## Cs2Pb2Cl3Br3 (space group Pmmm)
PBEsol results
formation energy: -1.47 eV/atom